Simulation summary

formula  symmetry  case  functional  remark  ω_max(Γ) [cm^-1]
TiAl3O6  R3, no. 146  -  MACE-MPA-0 (machine-learned potential)  without LO-TO splitting  688
CaBe2As2  P-3m1  +1% uniaxial strain along [0001]  PET-OMAD-S+D3(BJ) (machine-learned potential)  without LO-TO splitting  479